Computed values

formula, symmetry, system, functional, result
BiAlAgY4Ca, #69, -, r2SCAN, energy above the lowest-energy combination of other phases 35 meV per atom; total density of states (TDOS) at EF 0.70 per eV per atom
Sr7AuSc16Se32, C2/m, -, HSEsol, calculated band gap 0.0 eV
rhodium platinum germanide (RhPtGe4), #123, -, r2SCAN, V/N 17 Å3/atom
GeSeS, #14, -, r2SCAN+D4, calculated band gap 2.2 eV
silver zinc tantalum oxide (AgZn7Ta16O48), #12, -, r2SCANh, calculated band gap 1.7 eV
intermetallic ScMg3, #221, (111) slab, r2SCAN, electron work function 3.8 eV
Co5Al3Ge2, R-3m, -, r2SCAN, magnetic moment 0.3 μ_B/atom
Ca2MgO3, P-3m1, interstitial Ag, "r2SCAN, against HSE06's band edges", "donor level below the CBM 1.10 eV; trap depth of the deepest defect level, relative to the nearest band edge 1.10 eV"
yttrium aluminum oxide (Y6Al3O), #36, -, r2SCAN+rVV10, ρ_calc 4.13 g/cm³; energy above the lowest-energy combination of other phases 89 meV per atom; energy of cohesion 4.88 eV/atom; total density of states (TDOS) at EF 0.68 per eV per atom
iron gallium oxide (FeGaO3), #12, -, HSE06, E_form -1.8 eV/atom
Sr4Sb6O19, I23, -, r2SCAN, magnetic moment 0.0 μ_B/atom
vanadium tungsten oxide (V2W2O11), #2, -, r2SCAN+D4, calculated minimum direct band gap 1.39 eV